Calculated properties

barium thiosilicate [#62], holes in the valence band | r2SCAN with spin–orbit coupling | Seebeck coefficient at 600 K and a carrier concentration of 1e+18 cm⁻³: 743 μV/K | Seebeck coefficient at 600 K and a carrier concentration of 1e+19 cm⁻³: 545 μV/K | Seebeck coefficient at 600 K and a carrier concentration of 1e+20 cm⁻³: 347 μV/K | Seebeck coefficient at 600 K and a carrier concentration of 1e+21 cm⁻³: 151 μV/K
indium phosphate [#62], holes in the valence band | HSE06 with spin–orbit coupling | peak relaxation-time-normalized power factor at 300 K: 18 ×10¹⁰ W/(m K² s) | peak relaxation-time-normalized power factor at 600 K: 34 ×10¹⁰ W/(m K² s) | peak relaxation-time-normalized power factor at 900 K: 38 ×10¹⁰ W/(m K² s)
TaLaBa2O6 [#12], holes in the valence band | HSE06 with spin–orbit coupling | Seebeck coefficient at 900 K and a carrier concentration of 1e+18 cm⁻³: 871 μV/K | Seebeck coefficient at 900 K and a carrier concentration of 1e+19 cm⁻³: 673 μV/K | Seebeck coefficient at 900 K and a carrier concentration of 1e+20 cm⁻³: 475 μV/K | Seebeck coefficient at 900 K and a carrier concentration of 1e+21 cm⁻³: 278 μV/K
ytterbium pyrogermanate pyrochlore, at 600 K | r²SCAN | cubic force at classical thermal amplitudes (% of harmonic): 17 | percentage contribution of four-phonon processes to the scattering of heat-carrying phonons: 12 | coherence contribution to lattice thermal conductivity in percent: 21